[PBEsol+DMFT] WRu4Al3 in P4/mmm: calculated band-gap energy = 0.00 eV
[LDA] CsAlSeS in Ama2, +1% strain along the [001] axis, no transverse cell relaxation: calculated band-gap energy = 2.92 eV
[SevenNet-0 (machine-learned potential)] Re4CoNiSn6 in Immm: G_H = 19.51 GPa, polycrystalline Young's modulus (Hill) = 55.33 GPa, highest phonon frequency at q = 0 for the cell used in the calculation = 206.3 cm⁻¹, polycrystalline Poisson's ratio ν (Hill average) = 0.418, longitudinal sound velocity v_l (polycrystalline) = 3.570 km s⁻¹, polycrystalline shear wave velocity = 1.337 km s⁻¹
[vdW-DF-cx] LaYIr4 in F-43m (remark: doubtful: the average over energy may be far from the value at the Fermi level itself, and can even change the other way): DOS within ~0.2 eV of E_F = 0.610 states/eV per atom
[PBEsol] WPt3 in P4/mmm: DOS within ~0.2 eV of E_F = 0.740 states/eV per atom, avg. Fermi velocity v_F = 5.297 10⁵ m/s, direction-averaged ω_p = 6.938 eV, intraband plasma frequency ω_p (E ∥ ab) = 7.688 eV, intraband plasma energy for polarisation parallel to the c axis = 5.116 eV, ρ_0λ averaged over transport directions = 6.695 10⁻¹⁶ Ω m²
[r²SCAN] Al6As5Sb in P3m1, under biaxial strain of +1.5% in the (0001) plane: wavenumber of the lowest-lying optical phonon at the Brillouin zone centre (negative if imaginary) = 43.73 cm⁻¹, mean κ_lat (T = 300 K) = 45.29 W/(m K), lattice thermal conductivity κ_⊥ (normal to c) at 300 K = 54.76 W/(m K), average κ_L at 300 K (isotopically pure) = 45.72 W/(m K)
[PET-OMAD-S (machine-learned potential)] ordered CdSn0.5Si0.5As2 in I-4: V/N = 25.8 Å3/atom
[MACE-MPA-0 (machine-learned potential)] Sr2ThAg2S5 in C2/m: E_f = -1.48 eV/atom